First-principles data

NaAuSn (Pnma) by a learned potential, Reuss's bound at 300 K, on a structure that the potential relaxed and DFT didn't -> bulk modulus in the Reuss approximation at 300 K computed with a machine-learned force field 47.7 GPa
MgHfSi (P4/nmm) by a learned potential, Reuss's bound at 300 K, on a structure that the potential relaxed and DFT didn't -> bulk modulus in the Reuss approximation at 300 K computed with a machine-learned force field 103.5 GPa